{"formula": "Ac3NS3", "sg": "P6_3/m", "xc": "DFT (r2SCAN)", "magnetic moment [μB per atom]": 0.0}
{"formula": "Ni4FeLa", "sg": "P6/mmm", "xc": "DFT (r2SCAN)", "magnetic moment [μB per atom]": 0.7}
{"formula": "Mn2NiTlO6", "sg": "Immm", "xc": "DFT (r2SCAN)", "magnetic moment [μB per atom]": 0.6}
{"formula": "NbCuLiBr7", "sg": "P1", "xc": "r2SCAN+rVV10", "magnetic moment [μB per atom]": 0.0}
{"formula": "LiNaGeO3", "sg": "C2", "xc": "DFT-PBE", "magnetic moment [μB per atom]": 0.0}
{"formula": "AlIrTh", "sg": "Pnma", "xc": "DFT-PBE", "magnetic moment [μB per atom]": 0.0}
{"formula": "K2PtI4Br2", "sg": "I4/mmm", "xc": "r2SCAN+rVV10", "magnetic moment [μB per atom]": 0.0}
{"formula": "Co2CaSi2", "sg": "I4/mmm", "xc": "DFT (r2SCAN)", "magnetic moment [μB per atom]": 0.0}
{"formula": "BaLiSb", "sg": "P-6m2", "xc": "DFT (r2SCAN)", "magnetic moment [μB per atom]": 0.0}
{"formula": "AgSe2Cl6", "sg": "P-1", "xc": "r2SCAN+rVV10", "magnetic moment [μB per atom]": 0.0}
{"formula": "1T'-TaTe2", "sg": "C2/m", "xc": "DFT (r2SCAN)", "magnetic moment [μB per atom]": 0.0}
{"formula": "pyrite-type NiSe2", "sg": "Pa-3", "xc": "r2SCAN+rVV10", "magnetic moment [μB per atom]": 0.0}
{"formula": "kappa-Al2O3", "xc": "hybrid DFT (HSE06)", "magnetic moment [μB per atom]": 0.0}
{"formula": "Sr2OTe", "sg": "P4/nmm", "xc": "hybrid DFT (HSE06)", "magnetic moment [μB per atom]": 0.0}
{"formula": "LiGeBO4", "sg": "I-4", "xc": "DFT-PBE", "magnetic moment [μB per atom]": 0.0}
{"formula": "Ti2NiS4", "sg": "Cm", "xc": "r2SCAN+rVV10", "magnetic moment [μB per atom]": 0.0}